Simulation summary

Within MGGAC, Ag9ZnAl2 (P4/mmm) is found to have a DOS near E_F (about ±0.4 eV) of 0.283 states/eV per atom.